Simulation summary

Formula	Symmetry	Theory	Remark	Mixing energy relative to Sr and Pb in the Fm$\bar{3}$m structure [meV/atom]
SrPb$_{3}$	#221	SCAN	doubtful: it includes the strain energy of another functional's geometry	-502.2